[r²SCAN+rVV10] hydroxylated hexagonal La2O3(0001), with 10.0 OH per nm², band of the bend of OH bonded to two La (the highest in wavenumber of 3 such; one mode per cell) at the reacting site before the step O-H* + MoO2Cl2 → O-MoO2Cl* + HCl, 1.2 nm² cell (remark: such values missed their lab check in r2SCAN+rVV10; one of several forms of this termination): harmonic frequency ω = 750 cm-1, harmonic wavenumber ν̃ of the deuterated analogue (D instead of H) = 542 cm-1
[ωB97X-D3(BJ)] transition state of the gas-phase oxidative addition Mo(EtCp)2 + CH4 → MoH(EtCp)2(CH3), singlet PES: imaginary-mode wavenumber (magnitude) = 843 cm-1, sum of Hirshfeld charges on the atoms of the first reactant = 0.07 e
[harmonic transition-state theory on rev-vdW-DF2] the reaction Rh(CH2CHCCH2)(Cp)* → Rh(Cp)* + CH2CHCCH2* on Rh(211) (remark: this method missed its lab check on barriers; an adsorbate's ring lies on the surface, and has nearly left its metal): log10 k_b (s⁻¹ per site, unit coverages) at 300 °C = 10.9
[DFT (r2SCAN)] a-In–Ga–Zn–O with cation ratio In:Ga:Zn = 3:2:1, O atom (bonded to 3 In and 1 Zn at 1.89 to 2.41 Å), no defects, quench #8 (remark: such values missed their lab check; a learned potential made the glass): oxygen-17 quadrupolar coupling C_Q = 2.43 MHz, asymmetry η_Q of the quadrupole coupling tensor = 0.12
[rev-vdW-DF2//r²SCAN+rVV10] H-covered 2×2 AlN(0001) with adsorbed N adatoms, neutral B atom on Al's site, slab model with a 1.00 nm² lateral cell (remark: r2SCAN+rVV10 missed its lab check; includes a rearrangement of the surface; the dopant has lost some of that site's bonds): ΔE(5 → 1, adatom-bearing site) for segregation between atomic layers (negative if favourable) = 0.07 eV, segregation energy E_seg in the third atomic layer relative to the fifth (negative if favourable) = -0.30 eV
[DFT (r2SCAN)] an extra Ag atom in amorphous Pd80Si20, relaxed from the largest voids, mean over sites (remark: this method missed its lab check; a learned potential made the glass; single hops understate the barrier to diffusion): lowest single-hop migration barrier = 0.90 eV
[hybrid DFT (HSE06)] substitutional Sb on the Si site near the Si₃N₄ surface covered with SiO₂, distance to interface 2 = 1.3 Å, in a-SiO₂, nearest neighbors 1 × N, 3 × O (remark: one site in one model; this method missed its lab check): thermodynamic charge-state transition energy (+1/0) measured from the valence band top of amorphous Si₃N₄ = 0.29 eV, (+1/0) charge transition level below the CBM of amorphous Si₃N₄ = 4.15 eV, thermodynamic charge-state transition energy (+1/0) measured from the valence band top of amorphous SiO₂ = 2.63 eV, (+1/0) charge transition level below the CBM of amorphous SiO₂ = 4.84 eV, thermodynamic charge-state transition energy (0/-1) measured from the valence band top of amorphous Si₃N₄ = 1.06 eV, (0/-1) charge transition level below the CBM of amorphous Si₃N₄ = 3.39 eV
[LC-ωPBE-D3(BJ)/SMD//B3LYP-D4] the aqueous cleavage of the Hf-N bond of HfF3-NHHf(OH)3 (a cluster model of the oxidised surface of a nitride of Hf) by OH⁻, 3 further explicit waters, etchant at 1 mol/L, hydrolysis (remark: this method missed its lab check; the change with temperature is unreliable; the metal has fewer neighbors than in many solids, so may react far more easily than its film; the metal may hold too few waters; ωB97M-V's barriers on metals are below measured ones; forms with a further bridge, which can be much lower, were left out): log10 of the pseudo-first-order Eyring rate constant per bond in s⁻¹ at 80 °C and 1 mol/L etchant = -0.7
[G0W0@r²SCAN + r²SCAN relaxation energies] cubic scandium oxide [Ia3̄], Ta substitutional on Sc (Ta_Sc), Wyckoff 24d, CN = 6 (O), d_avg = 2.12 Å (remark: spin-orbit coupling matters here, and is left out; less sure for a partly filled d or f shell; the host's gap may be too narrow; not converged with the cell's size; not checked against measurements): (0/-) charge transition level above the VBM = 5.42 eV
[DFT (r2SCAN)] a-In–Ga–Zn–O with cation ratio In:Ga:Zn = 5:1:3, O atom (bonded to 3 In and 1 Zn; 3.52 Å from the defect) at interstitial H (charge -1; as a hydroxyl; nearest metals In at 2.3 Å, Zn at 2.5 Å, In at 2.5 Å, In at 2.7 Å and Zn at 3.0 Å) (remark: such values missed their lab check; a learned potential made the glass; metals trap two of the electrons, and in HSE06 such forms are almost never as stable as charge +1; includes a lasting rearrangement of the glass): oxygen-17 quadrupolar coupling C_Q = -2.49 MHz, asymmetry η_Q of the quadrupole coupling tensor = 0.14
[r²SCAN+rVV10 with HSE06 band edges] Al2SbAs [P-4m2], interstitial F, an ordered alloy, in the growth that favours it most, with chemical potentials relative to the elements of -5.06 eV for F (remark: not converged with the cell's size; a lower state may be missing; not checked against measurements): ΔE_f(q = 0) with the Fermi energy at the VBM = 1.94 eV
[CCSD(T)//ωB97X-D3(BJ)] unimolecular gas-phase decomposition of ZrF₄(C₂H₄) to ZrF₄ + C₂H₄ (remark: not checked against measurements): bond cleavage energy at 0 K = 0.31 eV
[hybrid DFT (HSE06)] substitutional N on the C sublattice with added H, close to the interface of SiO₂ on 4H-SiC(112̄0), 2.4 Å on the 4H-SiC side of interface 1 (remark: one site in one model; involves a charge that breaks a bond of the interface's own; the passivant doesn't stay bonded at the defect; not checked against measurements): H binding energy, interstitial reference 6.8 Å into the 4H-SiC (positive = bound), n-type limit with E_F at the 4H-SiC CBM = 0.80 eV
[DFT (PBEsol)] amorphous SiO₂ with 4.1 OH/nm², band of the antisymmetric Si-O stretch of O bonded to two Si (mixed with the O-C stretch of CH3 bonded to O; one mode per cell) at the reacting site after the step O-H* + Si(nPr)(OMe)3 → O-Si(OMe)3* + C3H8, computational cell 1.5 nm² in area (remark: such values missed their lab check in r2SCAN+rVV10; one small patch, and a learned potential made the glass; the product may have lower forms): harmonic frequency ω = 1117 cm-1
[r²SCAN ΔSCF] 4H-silicon carbide [P6₃mc], Si–Sc complex (Si_C–Sc_Si), 4H polytype, charge +1, on the Si site with 4 C at 1.88 to 1.89 Å and the C site with 4 Si at 1.88 to 1.90 Å, atom: Sc with 3 C at 2.13 to 2.17 Å and 1 Si at 2.58 Å, part of the defect (remark: such values missed their lab check, which had only other elements): Sc 2p XPS chemical shift vs. Sc on the Si site (q = -1) = 1.58 eV, initial-state term of ΔE_B(Sc 2p) (reference: Sc on the Si site, defect charge -1) = 1.81 eV, final-state component of the Sc 2p CLS (vs. Sc_Si with q = -1) = -0.23 eV
[RPBE] cluster of 2 Re atoms on the bare RuAl(110) surface, best structure from the search, no reaction with the substrate (remark: the same calculation in r2SCAN+rVV10 missed its lab check): cluster binding energy per atom vs. separated adatoms on the surface (positive = bound) = 0.44 eV, energy to remove one atom from the cluster as an isolated adatom = 0.88 eV, formation energy per atom with respect to bulk metal = 1.74 eV, cluster binding energy per atom with respect to atoms in vacuum (> 0 if bound) = 5.31 eV
[PBEsol ΔSCF on r²SCAN+rVV10 geometries] (1̄11)-oriented monoclinic ZrO₂ after surface hydroxylation (4.5 × 10¹⁴ OH/cm² in bridging sites), N atom (in C7H10NZr; bonded to 2 C and Zr, and to Zr of the surface) of the adsorbed product of the step O-Zr(C5H5)(NMe2)2* → O-Zr(C5H5)(NMeCH2)* + HNMe2 (earlier: ZrCp(NMe2)3 binds at O-H and loses NMe2 as HNMe2), coverage = 0.75/nm2 (remark: not checked against measurements; the product may have lower forms): N 1s BE shift relative to the average over 3 N atoms with 2 C and one Zr neighbor in free ZrCp(NMe2)3 molecules = -0.53 eV
[r²SCAN ΔSCF] 2H-aluminum nitride, N–Ga complex (Nᵢ–Ga_Al), charge -3, atom: Ga with 4 N at 1.93 to 1.97 Å, part of the defect (remark: such values missed their lab check, which had only other elements): Ga 2p XPS chemical shift vs. Ga on the Al site (q = 0) = -1.48 eV, initial-state term of ΔE_B(Ga 2p) (reference: Ga on the Al site, defect charge 0) = -1.44 eV, final-state component of the Ga 2p CLS (vs. Ga_Al with q = 0) = -0.04 eV
[DFT (r2SCAN)] silver (Ag) [Fm3̄m], Co diffusion by exchange with a vacancy, replacing silver, with a silver-site vacancy as its partner (remark: this method missed its lab check on differences between solutes): activation energy of diffusion with equilibrium vacancies = 1.52 eV, activation energy of diffusion at a fixed vacancy concentration = 0.67 eV
[DFT (PBEsol)] diffusion of the pair of substitutional Sn and a vacancy on Al sites in bulk CsCl-type IrAl (remark: not checked against measurements): migration activation energy = 2.46 eV
[ωB97M-V//ωB97X-D3(BJ)] the gas-phase dissociation SiCl3(hmds) → SiCl2(hmds) + Cl, hmds: bis(trimethylsilyl)amido (remark: not checked against measurements): bond cleavage energy at 0 K = 4.76 eV
[DFT (r2SCAN)] anatase-phase TiO₂ (space group I41/amd) with 1.56% of the Ti atoms replaced by Ge (4.6×10²⁰ cm⁻³), periodically repeated neutral dopants, lattice constants fixed at the undoped r2SCAN values (remark: not checked against measurements): mean linear strain ε_lin if the fixed-cell constraint were released = -0.039 %, c-axis strain ε_c for an unconstrained cell = -0.003 %, strain normal to the c axis if the cell were allowed to relax = -0.057 %, linear lattice strain per unit dopant concentration = -0.85 Å3, calculated bandgap shift caused solely by the dopants' lattice strain = 0.004 eV
[LAK on r²SCAN geometries] a-InZnO (In:Zn = 5:1), In atom (bonded to 5 O; 3.16 Å from the defect) at interstitial H (charge -1; as H on metal; nearest metals In at 1.8 Å, In at 2.1 Å, In at 2.8 Å, In at 3.1 Å and In at 3.2 Å) (remark: such values missed their lab check, which had only other elements; a learned potential made the glass; usually not the lowest form at this charge; the sign means little, as η is near 1): C_Q(¹¹⁵In) = 150 MHz
[r²SCAN+rVV10 on r²SCAN geometries] fluorinated (001) surface of monoclinic HfO₂ with 7.6 bridging F per nm², recoil ejection of O from the surface, velocity given to the O atom at 25° from the outward normal, random unshadowed azimuth, O-Hf bonds to the surface: 2, 0.21 Å beneath the highest atom, 1.06 nm² cell, T = 0 K (remark: not checked against measurements): energy required to fully detach neutral O without re-optimisation of any atomic positions = 9.86 eV
[LAK on r²SCAN geometries] a-In–Ga–Zn–O with cation ratio In:Ga:Zn = 1:3:2, Ga atom (bonded to 4 O; 3.22 Å from the defect) at interstitial H (charge +1; as a hydroxyl; nearest metals Zn at 2.3 Å, In at 2.6 Å, Ga at 2.8 Å, Zn at 2.9 Å and Ga at 2.9 Å) (remark: such values missed their lab check; a learned potential made the glass; includes a lasting rearrangement of the glass): NQCC C_Q for Ga-71 = 21.3 MHz
[rev-vdW-DF2] the reaction Ir(Me-amd)(CO)2* → Ir(CO)2* + Me-amd* on Ir(111) precovered with 5.6 NH per nm², 1.61 nm² cell, Me-amd: N,N'-dimethylacetamidinate (remark: this method missed its lab check on clean surfaces' barriers; the layer has a lower arrangement that the search missed; the layer rearranges into a higher form than its reference, and a lower one may exist; the search may have missed a lower arrangement of the layer): transition-state energy relative to the adsorbed reactant = 0.40 eV, E_a,app (from the gas-phase reactant) = -2.03 eV, change in transition-state energy from the clean surface, with both energies relative to the gas = 1.05 eV
[DFT (PBEsol)] amorphous InGaZnO₄ with 6.9 OH/nm², band of the O-H stretch of hydrogen-bonded OH bonded to two Zn (one mode per cell) at the reacting site before the step O-SiH2(NEt2)* + H2O → O-SiH2(OH)* + HNEt2 (earlier: SiH2(NEt2)2 binds at O-H and loses NEt2 as HNEt2), computational cell 1.2 nm² in area (remark: such values missed their lab check in r2SCAN+rVV10; one small patch, and a learned potential made the glass): harmonic frequency ω = 3409 cm-1
[r²SCAN ΔSCF on r²SCAN+rVV10 geometries] clean Cu₂O(111) surface, B atom (in B2H6; bonded to 3 H, and to O of the surface) of reacted B2H6 (rearranged), coverage = 0.81/nm2 (remark: not checked against measurements; another termination may be more stable; the surface is metastable, as it has a lower form; includes a rearrangement of the slab; other products may be lower): initial-state contribution to the B 1s core-level shift relative to B bonded to 4 H and B in gas-phase B₂H₆ = 0.47 eV
[PBEsol on rescaled r²SCAN geometries] tantalum nitride (TaN) [P6̄2m], interstitial S (Sᵢ), another low-energy configuration, substitutional S on the N sublattice with the ejected N left off-lattice, S with 5 Ta and 3 N neighbors and 0.20 Å from the closest N site of the perfect crystal (remark: not checked against measurements; the small cell strains the interstitial, raising its energy): relative energy E_rel with respect to the site most favoured by r2SCAN (S with 5 Ta and 6 N neighbours, host N pushed off its lattice site, no zero-point correction) = 0.04 eV
[RPBE at r²SCAN's lattice] ZrSiO4 [I41/amd], P on Si's site next to interstitial H, charge 0, Cs symmetry, local vibrational mode: the highest of 5, mainly a stretch of P-H (remark: rough, as the stretch pulls hard on its neighbours): harmonic frequency ω = 2535 cm-1
[DFT (r2SCAN)] a-In–Ga–Zn–O with cation ratio In:Ga:Zn = 1:4:1, Ga atom (bonded to 4 O; 3.60 Å from the defect) at interstitial H (charge -1; as H on metal; nearest metals Ga at 1.6 Å, Zn at 2.7 Å, Ga at 3.1 Å, Ga at 3.2 Å and Zn at 3.3 Å) (remark: such values missed their lab check; a learned potential made the glass; usually not the lowest form at this charge; the sign means little, as η is near 1): NQCC C_Q for Ga-71 = 12.7 MHz, asymmetry η_Q of the quadrupole coupling tensor = 0.94
[rev-vdW-DF2 on r²SCAN+rVV10 geometries] amorphous SiBCN network in which 8% of the atoms are hydrogen (simulation cell Si₂₈B₂₄N₅₄C₈H₁₀), one NO molecule, most stable site in a single supercell, center 2.88 Å from the nearest unperturbed host atom, shortest guest–host distance d(N–N) = 2.73 Å (remark: not checked against measurements; the glass is a bond-switching model; bonds of the glass change; the search can miss sites where the gas takes an electron or reacts; for the intact gas, which may also react with the glass; counted from a lower form of the glass): E(host + dissolved gas) − E(host) − E(free gas) = -0.50 eV